r2SCAN+rVV10 with HSE06 band edges gives V_Sb in stibnite (Sb₂S₃) (4c site (0.03, 0.25, 0.17), most favorable growth conditions for this defect) a formation energy with the Fermi level at midgap of 0.39 eV.